Simulation summary

According to TM, the neutral point defect As_Al (site 1 of 3) in Al3Ga3P4As2 in P3m1 (relative to the pure elements, supercell of 48 atoms) (remark: doubtful: it includes the strain energy of another functional's geometry) has a ΔEf of 2.39 eV.

According to PBEsol, a neutral Xe interstitial in LiCa2NSe in P4/mmm (40-atom cell, from the pure elements) has a ΔEf of 5.58 eV.

According to r2SCAN, the neutral point defect V_Zn (site 2 of 3) in Zn5ScMg4 in P4/mmm (relative to the pure elements, supercell of 40 atoms) has a ΔEf of 1.09 eV.

At the BEEF-vdW level, the neutral point defect P_Sb (site 1 of 3) in Ga8PAs4Sb3 in Cm (relative to the pure elements, supercell of 32 atoms) (remark: doubtful: it includes the strain energy of another functional's geometry) shows a ΔEf of -0.75 eV.

According to PBEsol, the neutral point defect V_Mo in Cr4MoHf in F-43m (relative to the pure elements, supercell of 24 atoms) has a ΔEf of 4.35 eV.

At the r2SCAN level, the neutral point defect V_Ge (next to 6 Nb and 3 Pd) in PdNbGe in P-62m (relative to the pure elements, supercell of 27 atoms) shows a ΔEf of 2.78 eV.

At the PBEsol+D3(BJ) level, the neutral point defect Cd_Zn in ZnCdMg2Te4 in Cm (relative to the pure elements, supercell of 32 atoms) (remark: doubtful: it includes the strain energy of another functional's geometry) shows a ΔEf of -0.24 eV.

At the PBEsol level, the neutral point defect H_i in GaCrTaC in P-6m2 (relative to the pure elements, supercell of 32 atoms) shows a ΔEf of 0.40 eV.

At the HSE06 level, the neutral point defect Ti_Pd in Pd3Pt3Ti2 in P63/mmc (relative to the pure elements, supercell of 48 atoms) (remark: doubtful: it includes the strain energy of another functional's geometry) shows a ΔEf of 0.38 eV.

According to r2SCAN+D3(BJ)-ATM, a neutral Na-on-In antisite (site 2 of 2) in Na2In2GeSe6 in Cc (44-atom cell, from the pure elements) (remark: doubtful: it includes the strain energy of another functional's geometry) has a ΔEf of 2.22 eV.

According to HSE06, the neutral point defect V_Ga in SnGaAu4Sb2 in I4/mmm (relative to the pure elements, supercell of 32 atoms) (remark: doubtful: it includes the strain energy of another functional's geometry) has a ΔEf of 0.79 eV.

At the vdW-DF2 level, the neutral point defect V_Pt (next to 3 Se and 3 Te) in a sheet of Pt3Se4Te2 (relative to the pure elements, supercell of 27 atoms) (remark: doubtful: it includes the strain energy of another functional's geometry) shows a ΔEf of 1.93 eV.